Simulation summary

harmonic transition-state theory on optB88-vdW//rev-vdW-DF2 run on carbon-depositing step CNH* → NH* + C* on the (111) face of rhodium (remark: the same calculation in rev-vdW-DF2 missed its lab check on barriers) finished: log10 of the forward rate constant in s⁻¹ (200 °C) = -4.6, log10 of the forward rate constant in s⁻¹ (300 °C) = -1.8, log10 of the forward rate constant in s⁻¹ (400 °C) = 0.2, log10 of the backward rate constant in s⁻¹ (300 °C, per site at unit coverages) = -2.4
harmonic transition-state theory on RPBE//rev-vdW-DF2 run on reaction Ru(chd)(CO)3* → Ru(chd)(CO)2* + CO* on Ru(0001) precovered with 7.5 NH per nm², 1.59 nm² cell, chd: 1,3-cyclohexadiene (remark: may be too fast, as any rise to the separated fragments isn't counted; the reactant is unbound in this method, so this means little) finished: log10 of the forward rate constant in s⁻¹ (200 °C) = 12.7, log10 of the forward rate constant in s⁻¹ (300 °C) = 12.7, log10 of the forward rate constant in s⁻¹ (400 °C) = 12.7